Q: What does SG4 give for orthorhombic NbTa2HfC4 [No. 47]?
A: The formation energy is -0.78 eV/atom.

Task: estimate the DFT (PBEsol) result for rhombohedral LuNa3Cl6 [No. 146].
Answer: formation energy -2.04 eV/atom

Task: estimate the MACE-MPA-0 (machine-learned potential) result for cubic Ga4InMgO8 [No. 216].
Answer: formation energy -2.02 eV/atom

Q: What does SCAN give for orthorhombic BiLiK2 [No. 63]?
A: The formation energy is -0.50 eV/atom.

Q: What does DFT (PBEsol) give for LiNi2Sb [Fm-3m]?
A: The formation energy is -0.32 eV/atom.

Task: estimate the optB88-vdW result for monoclinic Al2Ti5 [No. 12] (remark: doubtful: it includes the strain energy of another functional's geometry).
Answer: formation energy -0.27 eV/atom

Q: What does rVV10 give for rhombohedral GaBiSe3 [No. 160]?
A: The formation energy is -0.35 eV/atom.

Task: estimate the PET-OMat-S (machine-learned potential) result for tetragonal HgRb2Se2 [No. 139].
Answer: formation energy -0.87 eV/atom

Q: What does r2SCAN meta-GGA give for rhombohedral Ge2Si3 [No. 160]?
A: The formation energy is 0.01 eV/atom.

Task: estimate the HSE06 hybrid DFT result for rhombohedral PtCaH2 [No. 166].
Answer: formation energy -0.65 eV/atom

Q: What does r²SCAN+D3(BJ) give for rhombohedral SnMg2GeO6 [No. 146] (remark: doubtful: it includes the strain energy of another functional's geometry)?
A: The formation energy is -2.37 eV/atom.

Q: What does r2SCAN meta-GGA give for tetragonal zinc aluminum telluride [No. 82]?
A: The formation energy is -0.58 eV/atom.

Task: estimate the DFT (PBEsol) result for CsLuRuH6 [F-43m].
Answer: formation energy -0.17 eV/atom

Q: What does DFT-LDA give for tetragonal Ag2PtHf [No. 139]?
A: The formation energy is -0.43 eV/atom.

Task: estimate the r²SCAN+D3(BJ)-ATM result for wurtzite-kesterite silver zinc tin sulfide (remark: doubtful: it includes the strain energy of another functional's geometry).
Answer: formation energy -0.55 eV/atom

Q: What does PET-OMAD-S (machine-learned potential) give for cubic AgCaAs [No. 216]?
A: The formation energy is -0.60 eV/atom.

Q: What does SCAN give for tetragonal BiKF4 [No. 123]?
A: The formation energy is -2.71 eV/atom.

Q: What does r2SCAN meta-GGA give for CdBeSSe [P3m1]?
A: The formation energy is -0.83 eV/atom.

Q: What does DFT-LDA give for hexagonal CuSiNS [No. 186]?
A: The formation energy is 0.38 eV/atom.

Task: estimate the PET-OMat-S (machine-learned potential) result for orthorhombic NiPtMoV [No. 47].
Answer: formation energy -0.28 eV/atom

Task: estimate the r²SCAN+D3(BJ) result for orthorhombic CaN6 [No. 70].
Answer: formation energy -0.25 eV/atom
In experiments on it, the formation enthalpy is 14.6 kJ/mol.

Task: estimate the PET-OMAD-S (machine-learned potential) result for cubic Sn3Mg8Ge [No. 221].
Answer: formation energy -0.22 eV/atom

Task: estimate the DFT (PBEsol) result for tetragonal LaSrS2F [No. 129].
Answer: formation energy -2.65 eV/atom

Task: estimate the DFT-LDA result for orthorhombic Ga2SSe2 [No. 44].
Answer: formation energy -0.61 eV/atom

Q: What does HSE06 hybrid DFT give for rhombohedral PbCdTe2 [No. 160]?
A: The formation energy is -0.42 eV/atom.

Task: estimate the HSE06 hybrid DFT result for rhombohedral Al6GaSb7 [No. 160] (remark: doubtful: it includes the strain energy of another functional's geometry).
Answer: formation energy -0.28 eV/atom

Q: What does DFT (PBEsol) give for hexagonal BiBa [No. 187]?
A: The formation energy is -0.88 eV/atom.

Q: What does MACE-MPA-0 (machine-learned potential) give for monoclinic Cu4SrBaO6 [No. 12]?
A: The formation energy is -1.42 eV/atom.

Q: What does optB86b-vdW give for orthorhombic Ag4PdRh [No. 47] (remark: doubtful: it includes the strain energy of another functional's geometry)?
A: The formation energy is 0.11 eV/atom.

Task: estimate the DFT-LDA result for orthorhombic Hg2CdS3 [No. 44] (remark: doubtful: it includes the strain energy of another functional's geometry).
Answer: formation energy -0.37 eV/atom

Q: What does optB88-vdW give for rhombohedral Cu4CaP2 [No. 166]?
A: The formation energy is -0.43 eV/atom.

Q: What does DFT-LDA give for CrNiF6 [R-3] (remark: doubtful: it includes the strain energy of another functional's geometry)?
A: The formation energy is -2.32 eV/atom.